Simulation summary

With PBEsol, we obtain for tetragonal Ni2Co5Fe9 [P4/mmm] an a-axis length of 5.590 angstrom, a length of lattice vector c of 5.641 angstrom, a volumetric mass density of 8.617 g/cm^3, a mean nearest-neighbour (NN) spacing of 2.423 angstrom, a d_min(Fe–first shell) of 2.418 angstrom and a longest Fe–X distance (X = first-shell neighbor) of 2.437 angstrom.
Calculations on orthorhombic Ga2AsSb [Pmm2] (+2.4% equibiaxial strain in (100)) with PBE yield an a-axis length of 4.188 angstrom, a unit-cell edge length b of 13.06 angstrom, a length of lattice vector c of 6.094 angstrom, a volumetric mass density of 5.022 g/cm^3, a mean nearest-neighbour (NN) spacing of 2.586 angstrom and a d_min(As–first shell) of 2.545 angstrom.
Calculations on rhombohedral NaCsCl2 [R-3m] with PBE yield an a-axis length of 4.443 angstrom, a length of lattice vector c of 22.73 angstrom, a volumetric mass density of 2.907 g/cm^3, a mean nearest-neighbour (NN) spacing of 3.090 angstrom, a d_min(Cl–first shell) of 2.976 angstrom and a longest Cl–X distance (X = first-shell neighbor) of 2.976 angstrom.
With PBEsol, we obtain for κ-AlFe3C [Pm-3m] an a-axis length of 3.713 angstrom, a volumetric mass density of 6.701 g/cm^3, a mean nearest-neighbour (NN) spacing of 2.010 angstrom, a d_min(C–first shell) of 1.856 angstrom and a longest C–X distance (X = first-shell neighbor) of 1.856 angstrom. Measurements on it find a = 3.758 Å (CaTiO3 type).
With PBEsol, we obtain for CaMg3H8 [Immm] (at 4.5 GPa) an a-axis length of 6.264 angstrom, a unit-cell edge length b of 6.140 angstrom, a length of lattice vector c of 6.428 angstrom, a volumetric mass density of 1.626 g/cm^3, a mean nearest-neighbour (NN) spacing of 1.901 angstrom and a d_min(H–first shell) of 1.842 angstrom.
Calculations on rhombohedral Ge2SiC2 [R3m] with PBEsol yield an a-axis length of 2.976 angstrom, a length of lattice vector c of 51.05 angstrom, a volumetric mass density of 5.022 g/cm^3 and a mean nearest-neighbour (NN) spacing of 2.032 angstrom.
Calculations on orthorhombic VTi2ZrSi4 [Pmmm] with PBE yield an a-axis length of 3.623 angstrom, a unit-cell edge length b of 4.377 angstrom, a length of lattice vector c of 7.609 angstrom, a volumetric mass density of 4.820 g/cm^3 and a mean nearest-neighbour (NN) spacing of 2.590 angstrom.
Calculations on orthorhombic NiIr3O6 [Cmmm] with PBE+U yield an a-axis length of 7.235 angstrom, a unit-cell edge length b of 10.10 angstrom and a length of lattice vector c of 3.150 angstrom.